Simulation summary

harmonic transition-state theory on r2SCAN+rVV10//rev-vdW-DF2 predicts that the reaction Ru(CH3NC(CH3)NCH2)(Me-amd)(CO)2* → Ru(Me-amd)(CO)2* + CH3NC(CH3)NCH2* on Ru(10-15) (Me-amd: N,N'-dimethylacetamidinate) (remark: the same calculation in rev-vdW-DF2 missed its lab check on barriers; further bonds break past the saddle) has a log10 of the forward rate coefficient in s⁻¹ at 200 °C of 8.1, a log10 of the forward rate coefficient in s⁻¹ at 300 °C of 8.9, a log10 of the forward rate coefficient in s⁻¹ at 400 °C of 9.4 and a log10 of the backward rate constant in site⁻¹ s⁻¹ at 300 °C and unit coverages of -6.1. LDA gives perovskite LaInO3 (stress-free, space group Pnma, pseudocubic axes a ≤ b ≤ c, single domain at 0 K and fixed strain) a minimum principal static relative permittivity of 21.6, an intermediate principal component of the diagonalized static dielectric tensor of 23.8 and a static dielectric constant κ along the highest-permittivity principal axis of 28.6. r2SCAN+rVV10 gives hexafluorobutadiene adsorbed on a free monolayer of MoS2 (coverage 0.72 × 10¹⁴ cm⁻², molecular state) an adsorption-induced deformation energy of the surface of 0.00 eV, a distortion energy of the adsorbate, E_dist,ads of 0.06 eV, an adsorbate-surface interaction energy E_int at the adsorbed geometry of -0.52 eV and a ΔEc,nl on adsorption (nonlocal dispersion term) of -0.37 eV. HSE06 on r2SCAN geometries gives an In atom (bonded to 6 O; 3.01 Å from the defect) at interstitial H (charge +1; as a hydroxyl; nearest metals Zn at 2.3 Å, In at 2.4 Å, In at 2.5 Å, Zn at 2.6 Å and In at 3.0 Å) in In-Ga-Zn oxide (amorphous, 5:1:6 metal atomic ratio) (remark: such values missed their lab check, which had only other elements; a learned potential made the glass; the sign means little, as η is near 1) a nuclear quadrupole interaction constant C_Q(¹¹⁵In) of 212 MHz. LDA on r2SCAN+rVV10 geometries predicts that a free-standing (100) film of 5 cation layers cut from cubic (Fm-3m) HfO2 (bare, held to its symmetry) (remark: not checked against measurements; keeps its phase only while its symmetry is held) has a surface formation energy (mean of both faces) of 2.17 J m-2, a ΔE vs. bulk monoclinic (P21/c) of 853.9 meV per cation and an absolute value of the vacuum-level discontinuity across the film of 0.00 eV. RPBE//rev-vdW-DF2 gives an adlayer of atomic I on Ir(111) (1.03 nm² cell) an adsorbate formation energy averaged over the layer, 1.0 nm⁻², with the chemical potential set by I2(g) of -1.37 eV, an adsorbate formation energy averaged over the layer, 1.9 nm⁻², with the chemical potential set by I2(g) of -1.32 eV, an adsorbate formation energy averaged over the layer, 2.9 nm⁻², with the chemical potential set by I2(g) of -1.28 eV, an adsorbate formation energy averaged over the layer, 3.9 nm⁻², with the chemical potential set by I2(g) of -1.24 eV, an adsorbate formation energy averaged over the layer, 4.8 nm⁻², with the chemical potential set by I2(g) of -1.13 eV and an adsorbate formation energy averaged over the layer, 5.8 nm⁻², with the chemical potential set by I2(g) of -1.03 eV. r2SCAN-D4//ωB97X-D3(BJ) predicts that the gas-phase dissociative electron attachment e⁻ + C2H5 → CH3CH + H⁻ (parent molecule: ethyl radical) (remark: not checked against measurements; a ground state's spin is unsure) has an Eth (thermochemical, 0 K) of 3.77 eV. HSE predicts that an N dangling bond (backed by two Ga and one Al) near the interface of Si3N4 on the polar faces of Al0.25Ga0.75N (1.0 Å into the Al0.25Ga0.75N from interface 2, the N face, (000-1), of Al0.25Ga0.75N against Si3N4, total charge 0, reaction: N• + H2 → N-H + H) (remark: one path at one site in one model; the dangling bond's spin starts on another atom; the bonds that change differ from those named; the released atom ends up bonded, not free; an end point may not be fully relaxed; the path dips below its start; the path dips below its end; not checked against measurements) has a reaction energy of -0.38 eV. r2SCAN+rVV10 gives InCl3 adsorbed on α-cristobalite SiO2(101) with 2.4 × 10¹⁴ OSiMe3 and 2.4 × 10¹⁴ OH per cm² (coverage 0.61 × 10¹⁴ cm⁻², molecular state) (remark: distant slab atoms move, so it may depend on the cell's size; one of several forms of this termination) a minimum In-O distance between adsorbate In and surface O of 2.23 Å, a minimum H-bond length, surface O-H···Cl (H···acceptor distance) of 2.49 Å and a largest-magnitude change in In-Cl bond length on adsorption (signed) of 0.040 Å. r²SCAN predicts that wurtzite AlN with Mg on 12.5% of the cation sites and Sn on 12.5% of the cation sites (stress-free, one quasi-random Al36Mg6Sn6N48 cell) (remark: the same calculation in r2SCAN+rVV10 missed its lab check) has a kt^2 of 7.9 %. r²SCAN gives CdTe in F-43m, cubic (under (111)[11-2] shear, all other stress components relaxed) a normal strain εn across the shear plane at γ = 1.4% of 0.0 %, a normal strain εn across the shear plane at γ = 3.5% of 0.0 %, a normal strain εn across the shear plane at γ = 7% of -0.1 %, a normal strain εn across the shear plane at γ = 10.5% of -0.1 %, a normal strain εn across the shear plane at γ = 14% of -0.2 % and a normal strain εn across the shear plane at γ = 17.5% of -0.4 %. r2SCAN + spin-orbit coupling + Boltzmann transport gives ZrAu3 in Pmmn, orthorhombic (cell chosen so that a < b) (remark: the same calculation in r2SCAN missed its lab check) a phonon-limited electron mean free path at 295 K along the a axis, calculated as ρλ divided by the phonon-limited resistivity of 4.79 nm, a λb at 295 K, electron mean free path from (ρλ)_b/ρph,b of 4.05 nm, a phonon-limited electron mean free path at 295 K along the c axis, calculated as ρλ divided by the phonon-limited resistivity of 4.18 nm, a current-weighted electron mean free path along the a axis at 295 K of 5.23 nm, a b-axis electron mean free path at 295 K (current-weighted average) of 4.62 nm and a c-axis electron mean free path at 295 K (current-weighted average) of 4.60 nm. DD-RSH-CAM gives substitutional vanadium on the tungsten site in 2H-WS2 (remark: this method missed its lab check on levels) an E_ZPL (electron capture, initial charge 0) of 1.33 eV, a structural relaxation energy after a defect of charge 0 captures an electron of 0.02 eV, a free-to-bound emission peak (radiative electron capture, initial q = 0) of 1.31 eV and an emission linewidth at 300 K for electron capture by the 0 charge state of 0.07 eV. harmonic transition-state theory on RPBE//rev-vdW-DF2 predicts that CH2C(C)CH2* → CH2C(C)CH* + H* on the Al-terminated RuAl(100) surface has a log10 of the forward rate coefficient in s⁻¹ at 200 °C of -6.2, a log10 of the forward rate coefficient in s⁻¹ at 300 °C of -2.8, a log10 of the forward rate coefficient in s⁻¹ at 400 °C of -0.4 and a log10 of the backward rate constant in site⁻¹ s⁻¹ at 300 °C and unit coverages of 9.5. HSE06 on r2SCAN geometries gives P_As at the (111) CTB in InAs in F-43m, cubic (rotational twin, charge state 0) (remark: not checked against measurements) a segregation energy at the site closest to the fault plane (negative = bound) of 0.001 eV and a segregation energy at the lowest-energy site near the fault (negative = bound) of -0.001 eV. rev-vdW-DF2//r2SCAN+rVV10 predicts that HfCl4 adsorbed on a full inhibitor layer of butylphosphonic acid (bound by BuPO3H2 + OH* → PC4H10O3* + H2O; 5.4 per nm²) on a-Al2O3 with a surface OH coverage of 7.2 per nm² (supercell area of 1.11 nm²) (remark: not checked against measurements; one patch of a glass that a learned potential made; the reference layer relaxed to a lower form; the slab has a lower form) has a molecular adsorption energy, E(surface + molecule) − E(surface) − E(molecule) of -0.36 eV. r²SCAN predicts that an O atom (bonded to 1 In and 3 Zn; 3.30 Å from the defect) at an O vacancy (charge 0; the missing O was bonded to 1 Ga and 3 Zn; nearest metals Ga at 1.6 Å, Zn at 1.8 Å, Zn at 1.8 Å, Zn at 3.1 Å and Ga at 3.4 Å) in amorphous InGaZnO4 generated with a cooling rate of 3 K/ps (remark: such values missed their lab check; a learned potential made the glass) has a nuclear quadrupole coupling constant C_Q of ¹⁷O of 2.17 MHz and an EFG asymmetry parameter η of 0.66. r2SCAN ΔSCF on r2SCAN+rVV10 geometries gives a surface Ti atom (bonded to 5 N, and to C of the adsorbate; level with the adsorbate-free surface's top heavy atom; one of 2 alike) beside intact adsorbed thiophene on bare (100) face of TiN (at a coverage of 0.86/nm²) (remark: its lab check passed, but had no case like this) a Ti 2p3/2 relative binding energy (substrate line set to zero) of 0.29 eV, an initial-state contribution to the Ti 2p3/2 core-level shift relative to the substrate peak of 0.30 eV and a screening component of the substrate-referenced titanium 2p3/2 binding-energy shift of -0.01 eV. r2SCAN with semicore states gives an In atom (bonded to 6 O at 2.06 to 2.61 Å) in In-Ga-Zn oxide (amorphous, 1:2:1 metal atomic ratio) (melt-quench model no. 4, without defects) (remark: such values missed their lab check, which had only other elements; a learned potential made the glass) a nuclear quadrupole interaction constant C_Q(¹¹⁵In) of -223 MHz. r²SCAN predicts that hydrogen interstitial (H_i) in a-In-Ga-Zn-O with In:Ga:Zn = 2:2:1 (mean of O bonded to 1 In and 2 Ga) (remark: a learned potential made the glass; not checked against measurements) has an energy relative to the mean O site, charge state +1 of 0.07 eV. PBE0-D3(BJ)//ωB97X-D3(BJ) predicts that gaseous Mo(MeCp)(CO) (name: carbonyl(methylcyclopentadienyl)molybdenum) (remark: a ground state's spin is unsure) has a vertical ionization potential of 6.47 eV and an ionization energy (adiabatic) of 6.24 eV. ωB97M-V/SMD//B3LYP-D4 predicts that the intermediate in the aqueous cleavage of the Si-O bond of Si(OSiH3)F2-OSiH3 (a cluster model of SiO2) by acetic acid (3 further explicit waters, etchant at 1 mol/L, associative path; at this point: adduct) has a Wiberg bond index (WBI) for the Si-O bond to the departing group of 0.68, an IAO net charge q(Si) of the central atom of 1.95 e and a q_IAO(leaving O) of -1.00 e. r2SCAN-D4//ωB97X-D3(BJ) predicts that gaseous Si(OH)3(OEt) (name: ethoxytrihydroxysilane) (remark: not checked against measurements) has a vertical ionization potential of 10.04 eV and an ionization energy (adiabatic) of 9.37 eV. PBE0-D3(BJ)//ωB97X-D3(BJ) predicts that F atom loss from gaseous SeOF4 to form SeOF3 (remark: not checked against measurements) has a bond dissociation energy at 0 K of 2.88 eV. RPBE//PBE0-D3(BJ) gives the gas-phase reaction Al(Me-amd)(C2H5)2 → Al(C2H5)2 + Me-amd (Me-amd: N,N'-dimethylacetamidinate) (remark: not checked against measurements) a heat of reaction, ΔH, at 298 K of 418.3 kJ mol⁻¹. PBEsol ΔSCF on r2SCAN+rVV10 geometries predicts that a P atom (bonded to 3 H, and to Cu of the surface) of intact adsorbed PH3 on clean Cu(111) (at a coverage of 1.14/nm²) (remark: not checked against measurements) has a XPS chemical shift of P 2p3/2 vs. P bonded to 3 H in PH3(g) (adsorbate-free surface work function added) of -1.21 eV. a collision-limit estimate on r2SCAN-D4//PBE0-D3(BJ) gives the gas-phase reaction Sn(triaz)2 → Sn(triaz) + triaz (triaz: 1,3-diisopropyltriazenido) (remark: not checked against measurements) a maximum possible log10 k∞ at 200 °C, k∞ in s⁻¹ of -7.0, a maximum possible log10 k∞ at 300 °C, k∞ in s⁻¹ of -2.0 and a maximum possible log10 k∞ at 400 °C, k∞ in s⁻¹ of 1.6. RPBE gives an O-vacancy defect near the Hf0.5Zr0.5O2(100) (orthorhombic)/SiO2 (amorphous) interface (0.3 Å into the orthorhombic Hf0.5Zr0.5O2 from interface 1, total charge 0, reaction: the O vacancy + H2 → 2 H on its cations) (remark: one path at one site in one model; the bonds that change differ from those named; the reactants have a lower arrangement; not checked against measurements) an initial-state energy, EIS, with the lone neutral site and H2 in the gas phase as the energy zero of 0.91 eV. rev-vdW-DF2 predicts that gaseous Ga2(C6H14N3)2(Et)4 (from the crystal with space group P-1, 1 formula unit per primitive cell) has a total dipole moment μ_tot of 0.00 D, a mean Ga–C bond distance of 2.025 Å and a mean Ga–N bond distance of 2.152 Å. r²SCAN gives La on Al's site in InAl7N8 in Cm (an ordered alloy, on the 2a site with 4 N neighbours at a mean 1.91 Å) a distance between La and its nearest neighbor N in the +1 charge state of 2.28 Å, a displacement of La from the lattice site in charge state +1 of 0.17 Å, a distance between La and its nearest neighbor N in the 0 charge state of 2.29 Å and a displacement of La from the lattice site in charge state 0 of 0.05 Å. r²SCAN gives a copper interstitial (Cu(i)) in V2N in P-31m, trigonal (remark: not checked against measurements) a heat of solution of Cu from bulk copper of 4.81 eV. HISS gives interstitial H near the interfaces of Hf0.5Zr0.5O2 over SiO2 on Si(001) (4.8 Å into the amorphous Hf0.5Zr0.5O2 from interface 2, the first interface of SiO2 with Hf0.5Zr0.5O2, bonded to 1 O at charge +1, bonded to 1 Hf + 2 Zr at charge -1, Fermi level at the VBM of Si, against H2 molecules) (remark: one site in one model; the H stays a proton, with its electrons on the stack's own atoms; not checked against measurements) a formation energy of the defect with charge q = 0 of 1.49 eV.